- Au on Ni's site in amorphous Ni50Zr50, mean over sites: RPBE on r2SCAN geometries (remark: the same calculation in r2SCAN missed its lab check; a learned potential made the glass; only 1 site gave a value; sites were chosen for an easy hop of the host's atom) difference in vacancy-mediated diffusion activation energy from Ni self-diffusion, taken as barrier difference less vacancy binding energy -0.08 eV
- Mo at an Ni site in a-Ni50Ta50, unweighted average over sites: RPBE on r2SCAN geometries (remark: the same calculation in r2SCAN missed its lab check; a learned potential made the glass; only 1 site gave a value; sites were chosen for an easy hop of the host's atom) difference in vacancy-mediated diffusion activation energy from Ni self-diffusion, taken as barrier difference less vacancy binding energy -0.05 eV